Computed values

With r²SCAN, we obtain for Zn2SnO4 (P4122) with Mo on 6.25% of the Zn sites (1.5×10²¹ cm⁻³) (periodic array of neutral dopants, site beside 6 O, at the undoped r2SCAN lattice, site symmetry 2) (remark: not checked against measurements) a mean NN distance d_NN of Mo of 2.118 angstrom, a shortest bond length around Mo of 2.093 angstrom, a longest first-neighbour distance around the molybdenum atom of 2.143 angstrom, a displacement of the Mo atom from its ideal lattice site of 0.07 angstrom, a total magnetic moment per dopant of 3 μB and an average distance from the original host atom to its nearest neighbors before substitution of 2.123 angstrom.